{"formula": "FeHf5Te3", "sg": "#62", "xc": "r²SCAN", "mean Fe Bader volume [Å3]": 21.6, "mean Hf Bader volume [Å3]": 17.3, "mean Te Bader volume [Å3]": 37.2}
{"formula": "Ba8CaAu4", "sg": "C2/m", "xc": "r²SCAN", "5d-projected local density of states at the Fermi level per eV per barium atom": 0.86, "3d-projected local density of states at the Fermi level per eV per calcium atom": 0.48, "5d-projected local density of states at the Fermi level per eV per gold atom": 0.026}
{"formula": "Zr2TiZnC", "sg": "#123", "xc": "r²SCAN", "unscreened Drude ħω_p [eV]": 1.73, "lowest bare plasma energy over all polarisations [eV]": 1.40, "lowest plasmon energy [eV]": 16.34, "αs (opaque sample) [%]": 50, "visible transmittance T_vis at a film thickness of 10 nm [%]": 22, "energy width ΔE of the hyperbolic window [eV]": 0.00}
{"formula": "CaMgSnF6", "sg": "#149", "xc": "r²SCAN", "electron DOS effective mass [mₑ]": 0.85, "CB effective density of states at 300 K [cm⁻³]": 2e+19, "CB1–CB2 separation [eV]": 1.43, "hole mass [mₑ]": 1.9, "hole DOS effective mass [mₑ]": 3.1, "Nv at 300 K [cm⁻³]": 1.4e+20}
{"formula": "Ag3OsBr2F6", "sg": "#12", "xc": "r²SCAN", "net magnetization [μB per atom]": 0.00}
{"formula": "Zr4Co3Ga16", "sg": "#123", "xc": "r²SCAN", "mean Zr Bader volume [Å3]": 14.9, "mean Co Bader volume [Å3]": 13.5, "mean Ga Bader volume [Å3]": 16.6}
{"formula": "ScRhAu", "sg": "P63/mmc", "xc": "r²SCAN", "enthalpy of formation [eV/atom]": -0.75}
{"formula": "NaCa2BiCl8", "sg": "#10", "xc": "r²SCAN+rVV10", "atomic volume [A^3/atom]": 27.5}